Simulation summary

crystal & space group & method & Cs-projected ⟨ω$_{ph}$⟩ [cm⁻¹] & B-projected ⟨ω$_{ph}$⟩ [cm⁻¹] & H-projected ⟨ω$_{ph}$⟩ [cm⁻¹] \\
\hline
Cs$_2$B$_6$H$_6$ & Fm$\bar{3}$m & r²SCAN & 54 & 667 & 1287 \\